DFT results

SevenNet-0 (machine-learned potential) run on Hf2V3Co in R-3m, +1% uniaxial strain along [11-20] finished: volume = 16 Å3/atom
DFT-HSE06 run on ordered Sc0.25Ga0.25Al0.5N in Cmmm, +1.5% uniaxial strain along [100] finished: lowest ω_opt(Γ) (< 0 if imaginary) = 171.8 1/cm
HISS run on TaNb2Cu6In3 in Cmmm finished: calculated band gap Eg = 0.0 eV
DFT-r2SCAN run on ordered CdS0.6Te0.4 in I-4m2 finished: lowest ω_opt(Γ) (< 0 if imaginary) = 28.14 1/cm, mean phonon thermal conductivity κph at a temperature of 300 K = 3.618 W m-1 K-1, phonon thermal conductivity perpendicular to the c-axis at 300 K = 4.123 W m-1 K-1, lattice thermal conductivity (κxx + κyy + κzz)/3 at 300 K with one isotope per element = 3.679 W m-1 K-1
PET-OMat-S (machine-learned potential) run on Zr4CN3 in P-3m1 finished: lowest ω_opt(Γ) (< 0 if imaginary) = 108.8 1/cm
optPBE-vdW run on MgZn2Ge3As6 in C2, on the lattice of Zn2CdGe3As6 finished: average DOS within approximately ±0.4 eV of the Fermi level = 0.165 states/eV per atom
PET-OMat-S (machine-learned potential) run on Au4Ga3 in I4/mmm, on the lattice of Au4Al3 finished: lowest ω_opt(Γ) (< 0 if imaginary) = 27.85 1/cm
DFT-r2SCAN run on KLuTe2 in R-3m finished: εs = 12
DFT-PBEsol run on V2Al in Cmcm finished: formation enthalpy = -0.1 eV per atom
DFT-HSE06 run on ordered PtSe0.25S0.75 in I-42m finished: volume = 19 Å3/atom
DFT-PBEsol run on ScPdCuGe2 in I-4m2, -1.2% biaxial strain in the (001) plane finished: volume = 16 Å3/atom
MS-B86bl run on InAl2P2Sb in Cm finished: volume = 25 Å3/atom
DFT-r2SCAN run on Pd5Ag in P4/mmm finished: calculated band gap Eg = 0.0 eV
PBEsol+DMFT run on ordered LiNi2As0.5P1.5 in Amm2 finished: largest persistent d-electron local moment in the paramagnet = 0.067 μ_B, max. instantaneous d moment = 0.987 μ_B, quasiparticle mass enhancement = 1.225
DFT-PBEsol run on Mg3HfTi2Zr3Pd3 in Cmm2 (remark: doubtful: it relaxed to a cell whose proportions differ from the given one's by over 8%) finished: bulk modulus = 94 GPa
r2SCAN+D3(BJ) run on LiIrSe2 in R-3m, on the lattice of LiIrS2 finished: lowest ω_opt(Γ) (< 0 if imaginary) = 173.9 1/cm